Relaxed structures from a DFT study of N on O's site next to Ta on Hf's site in HfO2 (Pca21); at a 3-fold site of O

They can include metastable forms, forms that only their symmetry keeps from distorting, and reference structures, such as a clean host or a free molecule. Many lattices were held, and may come from another functional. Learned potentials proposed many of the starting structures, and made any amorphous part.

A supercell with the defect (31 Hf, 1 N, 63 O and 1 Ta atoms, charge +1, net moment 1 μB), relaxed in r2SCAN:
96
Lattice="10.4922 0 0 0 5.0301 10.1176 5.2461 -10.0602 0" pbc="T T T"
Hf 10.666 -8.891 0.002
Hf 8.035 -6.199 0.007
Hf 5.419 -3.858 0.001
Hf 2.797 -1.17 0.011
Hf 8.042 -1.169 0
O 11.883 -5.235 1.247
O 6.643 -5.224 1.269
O 4.025 -4.841 1.256
O 9.268 -4.828 1.272
O 1.394 -0.193 1.276
O 6.641 -0.202 1.266
O 4.026 0.204 1.287
O 9.264 0.196 1.261
O 5.938 -7.9 1.828
O 11.193 -7.899 1.824
O 8.566 -7.185 1.828
O 13.818 -7.188 1.82
O 5.941 -2.87 1.837
O 11.201 -2.866 1.825
O 3.348 -2.167 1.803
O 8.574 -2.159 1.831
Hf 5.076 -6.196 2.531
Hf 10.324 -6.197 2.531
Hf 7.697 -3.86 2.535
Hf 12.946 -3.864 2.482
Hf 5.084 -1.171 2.527
Hf 10.317 -1.176 2.523
Hf 2.445 1.188 2.514
Hf 7.699 1.173 2.526
O 6.465 -5.22 3.8
O 11.717 -5.202 3.791
O 3.836 -4.788 3.801
O 9.082 -4.84 3.805
O 1.277 -0.257 3.831
O 6.464 -0.183 3.797
O 3.812 0.178 3.82
O 9.116 0.2 3.794
O 12.431 -7.888 4.349
O 9.793 -7.197 4.348
O 9.823 -2.174 4.349
O 1.921 2.148 4.343
O 15.048 -7.174 4.358
O 7.158 -2.85 4.354
N 12.448 -2.755 4.382
O 4.517 -2.106 4.421
Hf 8.035 -6.209 5.062
Hf 13.293 -6.185 5.058
Hf 5.422 -3.858 5.072
Hf 10.636 -3.885 5.083
Hf 8.056 -1.166 5.067
Ta 2.826 -1.092 5.064
Hf 5.453 1.198 5.07
Hf 10.665 1.183 5.064
O 6.637 -5.225 6.323
O 11.897 -5.223 6.321
O 9.256 -4.849 6.337
O 14.513 -4.826 6.326
O 6.673 -0.188 6.326
O 11.964 -0.211 6.295
O 4.045 0.19 6.311
O 9.306 0.178 6.33
O 3.288 -2.129 6.803
O 5.933 -2.873 6.891
O 11.157 -2.903 6.934
O 8.559 -2.169 6.879
O 0.699 2.144 6.882
O 5.952 2.163 6.884
O 3.324 2.862 6.878
O 8.573 2.866 6.872
Hf 10.322 -6.201 7.602
Hf 15.562 -6.203 7.59
Hf 7.692 -3.864 7.602
Hf 12.937 -3.851 7.586
Hf 5.091 -1.167 7.589
Hf 10.316 -1.198 7.611
Hf 2.46 1.185 7.61
Hf 7.712 1.175 7.599
O 14.334 -4.839 8.847
O 11.712 -0.192 8.835
O 3.85 0.191 8.845
O 6.465 -5.23 8.858
O 11.721 -5.226 8.852
O 9.091 -4.834 8.867
O 6.465 -0.197 8.853
O 9.087 0.191 8.86
O 7.164 -2.87 9.421
O 12.416 -2.867 9.407
O 4.531 -2.177 9.374
O 9.787 -2.159 9.424
O 1.926 2.158 9.42
O 7.172 2.158 9.418
O 4.547 2.867 9.405
O 9.792 2.865 9.408
Hf 5.409 -3.865 10.111
Hf 13.288 -1.175 10.113
Hf 10.655 1.162 10.111

A supercell with the defect (31 Hf, 1 N, 63 O and 1 Ta atoms, charge +1, net moment 1 μB), relaxed in HSE06:
96
Lattice="10.4922 0 0 0 5.0301 10.1176 5.2461 -10.0602 0" pbc="T T T"
Hf 5.408 -8.891 0.001
Hf 10.666 -8.888 0.011
Hf 8.033 -6.203 0.017
Hf 13.288 -6.21 0.002
Hf 5.419 -3.853 0.009
Hf 10.653 -3.864 0.002
Hf 2.796 -1.174 0.019
Hf 8.041 -1.172 0.007
O 11.895 -5.224 1.249
O 6.655 -5.212 1.273
O 4.035 -4.85 1.26
O 9.28 -4.84 1.277
O 1.405 -0.182 1.28
O 6.653 -0.19 1.27
O 4.038 0.193 1.292
O 9.276 0.185 1.265
O 5.948 -7.889 1.815
O 11.203 -7.888 1.813
O 8.575 -7.197 1.816
O 13.828 -7.199 1.807
O 5.95 -2.858 1.826
O 11.211 -2.857 1.815
O 3.356 -2.178 1.794
O 8.584 -2.17 1.818
Hf 5.077 -6.199 2.539
Hf 10.325 -6.201 2.539
Hf 7.698 -3.856 2.544
Hf 12.948 -3.862 2.487
Hf 5.086 -1.175 2.536
Hf 10.317 -1.181 2.53
Hf 2.445 1.191 2.52
Hf 7.7 1.177 2.534
O 6.453 -5.209 3.803
O 11.705 -5.19 3.794
O 9.07 -4.852 3.809
O 3.825 -4.799 3.804
O 1.269 -0.254 3.838
O 6.454 -0.169 3.799
O 3.798 0.168 3.825
O 9.105 0.189 3.799
O 7.157 -7.902 4.331
O 12.423 -7.874 4.337
O 9.785 -7.208 4.337
O 15.04 -7.187 4.346
O 7.15 -2.839 4.342
O 9.813 -2.186 4.337
N 12.443 -2.746 4.376
O 4.511 -2.113 4.409
Hf 8.034 -6.213 5.069
Hf 13.294 -6.188 5.066
Hf 5.421 -3.852 5.079
Hf 10.634 -3.881 5.09
Hf 8.058 -1.171 5.076
Ta 2.829 -1.089 5.07
Hf 5.456 1.204 5.079
Hf 10.667 1.185 5.072
O 6.649 -5.214 6.326
O 11.909 -5.211 6.324
O 9.267 -4.861 6.341
O 14.524 -4.836 6.33
O 6.689 -0.175 6.33
O 11.986 -0.197 6.295
O 4.061 0.175 6.31
O 9.323 0.165 6.334
O 3.292 -2.138 6.787
O 5.94 -2.862 6.88
O 11.163 -2.893 6.924
O 8.566 -2.182 6.868
O 0.708 2.155 6.87
O 5.961 2.175 6.875
O 3.334 2.85 6.866
O 8.583 2.855 6.86
Hf 10.321 -6.205 7.61
Hf 15.562 -6.206 7.597
Hf 7.69 -3.862 7.61
Hf 12.936 -3.846 7.592
Hf 5.092 -1.171 7.597
Hf 10.313 -1.205 7.622
Hf 2.46 1.191 7.619
Hf 7.713 1.18 7.608
O 11.697 -0.18 8.837
O 3.836 0.179 8.848
O 6.452 -5.219 8.861
O 11.708 -5.214 8.855
O 9.078 -4.845 8.871
O 14.321 -4.85 8.85
O 6.451 -0.186 8.857
O 9.073 0.179 8.865
O 7.153 -2.859 9.409
O 12.404 -2.855 9.395
O 4.521 -2.189 9.36
O 9.775 -2.172 9.414
O 1.916 2.169 9.409
O 7.161 2.169 9.406
O 4.536 2.856 9.394
O 9.782 2.853 9.395

A supercell with the defect (31 Hf, 1 N, 63 O and 1 Ta atoms, charge +1, net moment 1 μB), relaxed in PBEsol:
96
Lattice="10.4922 0 0 0 5.0301 10.1176 5.2461 -10.0602 0" pbc="T T T"
Hf 10.668 -8.891 -0.001
Hf 8.037 -6.198 0.005
Hf 5.42 -3.858 -0.001
Hf 2.798 -1.17 0.007
O 6.642 -5.225 1.273
O 11.882 -5.235 1.254
O 4.024 -4.839 1.262
O 9.267 -4.826 1.275
O 1.394 -0.194 1.28
O 6.64 -0.203 1.272
O 4.025 0.206 1.29
O 9.264 0.198 1.267
O 5.939 -7.9 1.824
O 11.194 -7.899 1.822
O 8.567 -7.183 1.825
O 13.818 -7.187 1.818
O 5.941 -2.871 1.834
O 11.201 -2.866 1.82
O 3.349 -2.166 1.801
O 8.575 -2.157 1.83
Hf 5.075 -6.195 2.529
Hf 10.323 -6.195 2.528
Hf 7.696 -3.86 2.532
Hf 12.943 -3.861 2.485
Hf 5.082 -1.169 2.524
Hf 10.318 -1.174 2.521
Hf 2.445 1.188 2.512
Hf 7.697 1.173 2.525
O 6.467 -5.223 3.804
O 11.72 -5.206 3.797
O 3.837 -4.786 3.807
O 9.084 -4.838 3.808
O 1.273 -0.251 3.834
O 6.463 -0.186 3.803
O 3.811 0.177 3.823
O 9.114 0.2 3.8
O 12.43 -7.891 4.348
O 9.791 -7.196 4.343
O 9.824 -2.174 4.347
O 1.921 2.147 4.342
O 15.047 -7.173 4.355
O 7.158 -2.851 4.352
N 12.441 -2.749 4.375
O 4.513 -2.111 4.417
Hf 8.038 -6.207 5.06
Hf 13.294 -6.185 5.057
Hf 5.425 -3.863 5.071
Hf 10.644 -3.886 5.08
Hf 8.056 -1.163 5.067
Ta 2.82 -1.101 5.059
Hf 5.45 1.196 5.069
Hf 10.666 1.183 5.063
O 6.637 -5.226 6.328
O 11.897 -5.226 6.328
O 9.256 -4.847 6.34
O 14.513 -4.826 6.332
O 6.67 -0.19 6.331
O 11.958 -0.216 6.299
O 4.042 0.194 6.318
O 9.302 0.181 6.334
O 3.287 -2.128 6.801
O 5.933 -2.873 6.888
O 11.158 -2.906 6.932
O 8.56 -2.167 6.877
O 0.7 2.141 6.88
O 5.953 2.162 6.882
O 3.326 2.864 6.875
O 8.575 2.867 6.87
Hf 10.321 -6.2 7.599
Hf 15.562 -6.203 7.59
Hf 7.691 -3.864 7.599
Hf 12.937 -3.852 7.584
Hf 5.089 -1.166 7.587
Hf 10.315 -1.197 7.607
Hf 2.46 1.182 7.604
Hf 7.711 1.175 7.597
O 11.714 -0.195 8.84
O 6.467 -5.231 8.862
O 11.723 -5.227 8.857
O 9.092 -4.832 8.87
O 14.336 -4.838 8.853
O 6.466 -0.198 8.857
O 3.851 0.193 8.851
O 9.09 0.192 8.863
O 7.164 -2.871 9.418
O 12.416 -2.869 9.406
O 4.53 -2.176 9.37
O 9.787 -2.158 9.421
O 1.926 2.157 9.416
O 7.172 2.156 9.416
O 4.547 2.869 9.402
O 9.791 2.866 9.407
Hf 5.41 -3.865 10.109
Hf 13.29 -1.174 10.112
Hf 10.658 1.161 10.108
Hf 8.043 3.861 10.117

A supercell with the defect (31 Hf, 1 N, 63 O and 1 Ta atoms, charge +1, net moment 1 μB), relaxed in RPBE:
96
Lattice="10.4922 0 0 0 5.0301 10.1176 5.2461 -10.0602 0" pbc="T T T"
O 11.868 -5.249 1.244
O 6.628 -5.24 1.261
O 4.011 -4.825 1.25
O 9.253 -4.811 1.263
O 1.38 -0.207 1.269
O 6.625 -0.217 1.259
O 4.011 0.221 1.276
O 9.249 0.213 1.255
O 5.92 -7.919 1.848
O 11.177 -7.918 1.844
O 8.551 -7.164 1.846
O 13.801 -7.168 1.841
O 11.182 -2.884 1.842
O 3.331 -2.147 1.82
O 5.923 -2.889 1.857
O 8.556 -2.138 1.852
Hf 5.075 -6.192 2.521
Hf 10.323 -6.193 2.52
Hf 7.696 -3.863 2.523
Hf 12.943 -3.861 2.478
Hf 5.082 -1.166 2.514
Hf 10.317 -1.172 2.513
Hf 2.445 1.186 2.504
Hf 7.697 1.17 2.516
O 6.482 -5.237 3.792
O 11.735 -5.219 3.787
O 3.851 -4.771 3.795
O 9.099 -4.823 3.795
O 1.292 -0.268 3.821
O 6.479 -0.202 3.791
O 3.83 0.192 3.812
O 9.131 0.215 3.787
O 9.809 -7.177 4.365
O 15.065 -7.154 4.378
O 7.173 -2.869 4.373
N 12.456 -2.77 4.393
O 9.839 -2.154 4.369
O 4.527 -2.094 4.437
O 1.938 2.129 4.363
O 7.202 2.15 4.369
Hf 13.293 -6.184 5.048
Hf 8.038 -6.204 5.051
Hf 5.425 -3.865 5.063
Hf 10.643 -3.886 5.07
Hf 8.056 -1.162 5.056
Ta 2.822 -1.098 5.052
Hf 5.449 1.192 5.058
Hf 10.665 1.181 5.054
O 6.622 -5.241 6.316
O 11.881 -5.239 6.316
O 9.241 -4.832 6.327
O 14.497 -4.812 6.32
O 6.651 -0.206 6.318
O 11.937 -0.232 6.29
O 4.022 0.209 6.307
O 9.284 0.198 6.321
O 3.275 -2.113 6.822
O 5.917 -2.892 6.91
O 8.544 -2.148 6.898
O 0.682 2.123 6.901
O 5.933 2.142 6.901
O 3.307 2.884 6.897
O 8.556 2.886 6.893
O 11.143 -2.922 6.951
Hf 10.321 -6.198 7.59
Hf 15.562 -6.201 7.581
Hf 7.692 -3.865 7.591
Hf 12.938 -3.855 7.576
Hf 5.089 -1.165 7.578
Hf 10.317 -1.191 7.595
Hf 2.459 1.18 7.596
Hf 7.71 1.171 7.587
O 11.738 -5.242 8.845
O 14.352 -4.823 8.84
O 6.482 -0.213 8.845
O 11.731 -0.21 8.83
O 3.867 0.207 8.839
O 9.106 0.207 8.85
O 6.483 -5.246 8.85
O 9.108 -4.817 8.857
O 7.183 -2.889 9.441
O 12.436 -2.887 9.426
O 4.549 -2.157 9.393
O 9.806 -2.138 9.441
O 1.944 2.138 9.437
O 7.19 2.137 9.436
O 4.565 2.888 9.423
O 9.81 2.885 9.429
Hf 5.411 -3.867 10.101
Hf 10.668 -3.862 10.107
Hf 8.038 -1.165 10.113
Hf 13.29 -1.171 10.105
Hf 5.42 1.169 10.108
Hf 10.658 1.159 10.1
Hf 2.799 3.864 10.115
Hf 8.043 3.863 10.107
